{"compound": "fergusonite holmium niobate", "method": "DFT (r2SCAN)", "ρ [g/cc]": 7.35, "formation energy with respect to competing phases [meV per atom]": -117}
{"compound": "CsPaN2", "space_group": "R-3m, rhombohedral", "method": "r²SCAN+rVV10", "ρ [g/cc]": 8.19, "atomization energy per atom [eV per atom]": 5.69}
{"compound": "lead sulfide (PbS)", "space_group": "P63/mmc, hexagonal", "method": "rev-vdW-DF2", "ρ [g/cc]": 7.43, "formation energy with respect to competing phases [meV per atom]": 34, "experimental value": "PbS (galena, Fm-3m): density = 7.6 g/cm³"}
{"compound": "Sr2WMoO8", "space_group": "I-4, tetragonal", "method": "DFT (r2SCAN)", "ρ [g/cc]": 5.51, "atomization energy per atom [eV per atom]": 6.16}
{"compound": "Ga9Sb7Se9", "space_group": "P3m1, trigonal", "method": "r²SCAN+D4", "ρ [g/cc]": 5.13, "formation energy with respect to competing phases [meV per atom]": 54, "Fermi-level density of states [per eV per atom]": 0.00}
{"compound": "Ni2PtB3", "space_group": "Cmcm, orthorhombic", "method": "DFT (r2SCAN)", "ρ [g/cc]": 10.69, "formation energy with respect to competing phases [meV per atom]": 166, "atomization energy per atom [eV per atom]": 5.66, "Fermi-level density of states [per eV per atom]": 0.29}
{"compound": "Cu6SnO8", "space_group": "Fm-3m, cubic", "method": "r²SCAN+U+rVV10", "ρ [g/cc]": 5.46, "formation energy with respect to competing phases [meV per atom]": 77}
{"compound": "Chevrel-phase MgMo3Se4", "space_group": "P-1, triclinic", "method": "DFT (r2SCAN)", "ρ [g/cc]": 6.25, "formation energy with respect to competing phases [meV per atom]": -2, "atomization energy per atom [eV per atom]": 4.38}